Crystal, Space group, System, Theory, Remark, Result
rhombohedral ordered Cs0.5Rb0.5O4Br0.5Cl0.5, R3m, -, MACE-MPA-0+D3(BJ) (machine-learned potential), -, softest optical mode frequency at q = 0 (negative if unstable) 27.70 cm-1
monoclinic FeCSi, C2/m, spins alternating (010) planes, TM, doubtful: it includes the strain energy of another functional's geometry, energy difference E − E(FM start) -21.73 meV per Fe atom